Simulation summary

wurtzite-phase Zn0.67Mg0.33O (0001) layer between two grounded Ti-terminated TiC (111) contacts, film thickness 8 cation layers, ordered zigzag chains of the minor cation, B1-TiC constrained to the film's in-plane lattice, one domain / r2SCAN+rVV10 (remark: not checked against measurements; the electrode is strained by up to 6.1%; an interface reacted; carriers spilled into the film in r2SCAN+rVV10, so barriers and fields reflect a pinned band edge, not the interface) / out-of-plane zero-field polarization of the structure in the film's middle (counted from the layered hexagonal structure): 85.8 μC/cm² / electric displacement field in the film's middle: 88.3 μC/cm²
Pca2_1 Hf0.5Zr0.5O2(001) ferroelectric capacitor with Si-terminated CoSi2(001) electrodes under short-circuit boundary conditions, 8 cation planes thick, ordered alloy, fluorite-type CoSi2 strained to fit the film, abrupt single-domain model, polarization counted from cubic fluorite, with 1/2 H added for each outermost cation at its top interface, polarized away from the top interface / r2SCAN+rVV10 (remark: not checked against measurements; the electrode is strained by up to 5.1%) / out-of-plane zero-field polarization of the structure in the film's middle (counted from cubic fluorite): 56.0 μC/cm² / electric displacement field in the film's middle: 56.4 μC/cm² / out-of-plane strain in the film's middle (relative to the bulk at the same in-plane lattice): -0.1 %
shorted ferroelectric capacitor with P4mm PbZr0.5Ti0.5O3(001) meeting the terminal Ni plane of NiAl(001) at both interfaces, 16 cation planes thick, ending in (Zr,Ti)O2 below and PbO above, ordered alloy, CsCl-type NiAl strained to fit the film, abrupt single-domain model, polarized toward the top interface / r2SCAN+rVV10 (remark: not checked against measurements) / out-of-plane zero-field polarization of the structure in the film's middle: 80.2 μC/cm² / electric displacement field in the film's middle: 79.0 μC/cm² / out-of-plane strain in the film's middle (relative to the bulk at the same in-plane lattice): -0.3 % / mean out-of-plane polar cation-anion offset in the bulk: 0.42 Å
MFM capacitor at 0 V (ferroelectric: tetragonal P4mm PbZr0.5Ti0.5O3 (001), both electrodes: V (001)), 17 cation planes thick, ending in PbO, ordered alloy, bcc V strained to fit the film, single domain / r2SCAN+rVV10 (remark: not checked against measurements; the electrode is strained by up to 5.3%; an interface reacted) / out-of-plane zero-field polarization of the structure in the film's middle: 83.0 μC/cm² / electric displacement field in the film's middle: 82.4 μC/cm² / out-of-plane strain in the film's middle (relative to the bulk at the same in-plane lattice): 0.0 %
short-circuited TaN(111)/Pca2_1-Hf0.5Zr0.5O2(001)/TaN(111) heterostructure with each electrode terminated by its Ta plane, 8 cation planes thick, ordered alloy, rock-salt TaN strained to fit the film, abrupt single-domain model, polarization counted from cubic fluorite, with 1 O added for each outermost cation at its top interface, polarized away from the top interface / r2SCAN+rVV10 (remark: not checked against measurements) / out-of-plane zero-field polarization of the structure in the film's middle (counted from cubic fluorite): 62.5 μC/cm² / electric displacement field in the film's middle: 64.9 μC/cm² / out-of-plane strain in the film's middle (relative to the bulk at the same in-plane lattice): -0.4 % / mean out-of-plane polar cation-anion offset in the bulk: 0.29 Å
wurtzite-phase AlN (0001) layer between two grounded Ti-terminated TiN (111) contacts, 8 cation planes thick, rock-salt TiN strained to fit the film, abrupt single-domain model, with 1/3 N added for each outermost cation at its top interface, polarized away from the top interface / r2SCAN+rVV10 (remark: not checked against measurements) / out-of-plane zero-field polarization of the structure in the film's middle (counted from the layered hexagonal structure): 133.9 μC/cm² / electric displacement field in the film's middle: 132.8 μC/cm² / out-of-plane strain in the film's middle (relative to the bulk at the same in-plane lattice): -0.1 % / mean out-of-plane polar cation-anion offset in the bulk: 0.59 Å
a shorted capacitor of wurtzite Al0.67Sc0.33N (0001) between Ti-ended TiN(111) electrodes, 8 cation planes thick, ordered alloy with zigzag chains of the rarer cation, rock-salt TiN strained to fit the film, single domain, with 1/3 O added for each outermost cation at its top interface, polarized away from the top interface / r2SCAN+rVV10 (remark: not checked against measurements; the electrode is strained by up to 5.6%; an interface reacted; carriers spilled into the film in r2SCAN+rVV10, so barriers and fields reflect a pinned band edge, not the interface) / out-of-plane zero-field polarization of the structure in the film's middle (counted from the layered hexagonal structure): 116.7 μC/cm²